First-principles data

r2SCAN+rVV10 run on amorphous SiO2 with 4.1 OH per nm², reaction O-H* + Ru(EtCp)2 → O-Ru(EtCp)* + EtCpH (Ru(EtCp)2 = bis(ethylcyclopentadienyl)ruthenium) at a full inhibitor layer of trimethoxy(propyl)silane (bound by Si(nPr)(OMe)3 + H* → SiC5H13O2* + CH4O; 2.8 per nm²), less one molecule per cell,, 1.45 nm² cell (remark: not checked against measurements; one patch of a glass that a learned potential made; the slab has a lower form) finished: apparent barrier (transition state vs. separated reactants) = 1.54 eV, energy barrier with respect to the adsorbed state = 2.38 eV, E(adsorbed products) − E(separated reactants) = 0.69 eV, reaction energy from the separated reactants to the separated products = 2.11 eV
ωB97M-V//r2SCAN+rVV10 run on amorphous Si3N4 with 4.3 NH2 and 4.3 NH per nm², reaction [C5H7O2]* + Mo(NtBu)2(NMe2)2 → NMe2* + [C5H7O2]Mo(NtBu)2(NMe2) (Mo(NtBu)2(NMe2)2 = bis(tert-butylimido)bis(dimethylamido)molybdenum) at a full inhibitor layer of acetylacetone (enol) (bound by Hacac + NH2* → C5H7O2* + NH3; 3.4 per nm²), less one molecule per cell,, 1.16 nm² cell (remark: not checked against measurements; from a constrained structure, not a true saddle; its edge-sharing tetrahedra may be unusually reactive; one patch of a glass that a learned potential made; the slab has a lower form) finished: apparent barrier (transition state vs. separated reactants) = 3.46 eV
r2SCAN+rVV10 run on bare W(110) slab, reaction ZrCp(NMe2)3 → Zr(C5H5)(NMe2)2* + NMe2* (ZrCp(NMe2)3 = (cyclopentadienyl)tris(dimethylamido)zirconium), 1.13 nm² surface unit cell (remark: this method missed its lab check on barriers; crowded by its periodic images) finished: apparent barrier (transition state vs. separated reactants) = -3.28 eV
rev-vdW-DF2//r2SCAN+rVV10 run on bare Ru(0001), reaction HfCpCl3 → Hf(C5H5)Cl2* + Cl* (HfCpCl3 = trichloro(cyclopentadienyl)hafnium) at a full inhibitor layer of bis(dimethylamino)dimethylsilane (bound by SiMe2(NMe2)2 → SiC6H17N2* + ½ H2; 1.9 per nm²), less one molecule per cell,, 1.57 nm² cell (remark: not checked against measurements) finished: apparent barrier (transition state vs. separated reactants) = -1.79 eV, energy barrier with respect to the adsorbed state = 0.19 eV, ΔETS = ETS(with inhibitor) − ETS(without inhibitor), best site on each surface = 0.59 eV, E(adsorbed products) − E(separated reactants) = -2.07 eV
optB88-vdW//r2SCAN+rVV10 run on amorphous HfO2 surface with an OH density of 6.7 nm⁻², reaction O-H* + Ru(EtCp)2 → O-Ru(EtCp)* + EtCpH (Ru(EtCp)2 = bis(ethylcyclopentadienyl)ruthenium) at a full inhibitor layer of acetylacetone (enol) (bound by Hacac + OH* → C5H7O2* + H2O; 3.3 per nm²), 1.19 nm² surface unit cell (remark: not checked against measurements; a higher saddle may lie on the way; a surface atom is drawn up, over an unknown barrier; an unconfirmed saddle; one patch of a glass that a learned potential made) finished: apparent barrier (transition state vs. separated reactants) = 2.98 eV, ΔETS = ETS(with inhibitor) − ETS(without inhibitor), best site on each surface = 2.58 eV
rev-vdW-DF2//r2SCAN+rVV10 run on bare Cu(111) slab, reaction Hf(NMe2)4 → Hf(NMe2)3* + NMe2* (Hf(NMe2)4 = tetrakis(dimethylamido)hafnium) at a full inhibitor layer of pyridine (bound by pyridine → C5H4N* + ½ H2; 4.7 per nm²), 1.48 nm² surface unit cell (remark: not checked against measurements; from a constrained structure, not a true saddle; the inhibitors move aside, over an unknown barrier) finished: apparent barrier (transition state vs. separated reactants) = 3.80 eV, energy barrier with respect to the adsorbed state = 4.35 eV
r2SCAN on r2SCAN+rVV10 geometries run on vitreous Al2O3, reaction Al-O + NH3 → Al-NH2 + H-O of one molecule with one Al-O bond, min. found across such bonds (remark: barely checked against measurements; a learned potential made the glass; probably about 0.2 eV too low, to judge by coupled cluster on molecules; the search is unsure in glasses with a metal; the molecule may have easier ways to react; includes a lasting rearrangement of the glass) finished: saddle-point energy (isolated molecule + pristine glass taken as zero) = 0.68 eV
r2SCAN+rVV10 run on bare Mo(110) slab, reaction [C6H17N2Si]* + Mo(cht)(CO)3 → [C6H17N2Si]Mo(cht)(CO)2* + CO (Mo(cht)(CO)3 = tricarbonyl(cycloheptatriene)molybdenum) at a full inhibitor layer of bis(dimethylamino)dimethylsilane (bound by SiMe2(NMe2)2 → SiC6H17N2* + ½ H2; 2.0 per nm²), 1.54 nm² surface unit cell (remark: not checked against measurements; an unconfirmed saddle) finished: apparent barrier (transition state vs. separated reactants) = 1.10 eV, energy barrier with respect to the adsorbed state = 1.83 eV
r2SCAN+rVV10 run on bare Co(0001) slab, reaction [C2H5O]* + Ru(EtCp)2 → EtCp* + [C2H5O]Ru(EtCp) (Ru(EtCp)2 = bis(ethylcyclopentadienyl)ruthenium) at a full inhibitor layer of ethanol (bound by EtOH → C2H5O* + ½ H2; 5.4 per nm²), 1.47 nm² surface unit cell (remark: not checked against measurements; a higher saddle may lie on the way; an inhibitor lifts off the surface, over an unknown barrier; an unconfirmed saddle) finished: apparent barrier (transition state vs. separated reactants) = 2.90 eV, energy barrier with respect to the adsorbed state = 3.54 eV
rev-vdW-DF2//r2SCAN+rVV10 run on wurtzite-phase ZnO(0001) hydroxylated to a coverage of 5.6 bridge-bonded OH per nm², reaction O-H* + SiMe3(NMe2) → O-SiMe3* + HNMe2 (SiMe3(NMe2) = (dimethylamino)trimethylsilane), 1.08 nm² surface unit cell (remark: r2SCAN+rVV10 missed its lab check on barriers; a lower path may exist; the polar slab has an unscreened field) finished: apparent barrier (transition state vs. separated reactants) = 0.18 eV
rev-vdW-DF2//r2SCAN+rVV10 run on bare (100) face of TiN, reaction Ru(chd)(CO)3 → C9H7O3Ru* + H* (by C-H scission, on the surface's metal atoms; Ru(chd)(CO)3 = tricarbonyl(1,3-cyclohexadiene)ruthenium) at a full inhibitor layer of butanal (bound by butanal → C4H7O* + ½ H2; 5.6 per nm²), less one molecule per cell,, 1.78 nm² surface unit cell (remark: not checked against measurements; its electronic state is in doubt) finished: apparent barrier (transition state vs. separated reactants) = 1.92 eV, energy barrier with respect to the adsorbed state = 2.38 eV, ΔETS = ETS(with inhibitor) − ETS(without inhibitor), best site on each surface = 1.78 eV
r2SCAN+rVV10 run on amorphous Si28B24N54C8H10 cell representing SiBCN with 8 at.% H, reaction Si-N + H2O → Si-OH + H-N of one molecule with one Si-N bond, one representative bond, d(Si–N) = 1.72 Å, attacked Si bound to 3 N + 1 C, leaving N to 1 B + 2 Si, angles to the bond at N = 108°, 117° (remark: barely checked against measurements; the glass is a bond-switching model; other bonds change too; this glass's gap and easiest reactions may be those of defects; probably about 0.2 eV too low, to judge by coupled cluster on molecules; the attacked bond doesn't fully break) finished: saddle-point energy (isolated molecule + pristine glass taken as zero) = 3.19 eV
rev-vdW-DF2 on r2SCAN+rVV10 geometries run on a-SiC:H (42 at.% H, Si40C44H60), reaction Si-CH3 + H2 → Si-H + CH4 of one molecule with one Si-CH3 bond, one representative site: d(Si–C) = 1.86 Å, attacked Si neighbors 4 C, leaving C neighbors 3 H + 1 Si, ∠Si–C–X = 107°, 113°, 114° from this bond (remark: barely checked against measurements; the glass is a bond-switching model; other bonds change too; probably about 0.2 eV too low, to judge by coupled cluster on molecules) finished: saddle-point energy (isolated molecule + pristine glass taken as zero) = 2.85 eV, ΔE‡ relative to the molecule's lowest minimum beside the bond = 2.87 eV